First-principles data

With r2SCAN, we obtain for lithium azide (space group No. 12) an electron effective mass along a direction 4° from [001] of 0.59 m_e, a conduction-band effective mass 4° off the bc-plane normal of 2.9 m_e and an electron m* (∥ b) of 6.3 m_e.
Calculations on CsEuW2O8 (space group C2/c) with r2SCAN yield an effective electron mass at 9° to the ab-plane normal of 21 m_e and an electron m* (∥ b) of 25 m_e.
With r2SCAN+U, we obtain for Rb$_{2}$NaVF$_{6}$ (space group No. 166) an electron effective mass in the ab plane of 47 m_e.
Calculations on CaTiN$_{2}$ (space group No. 59) with r2SCAN yield an a-axis electron effective mass of 0.22 m_e and an electron m* (∥ b) of 0.28 m_e.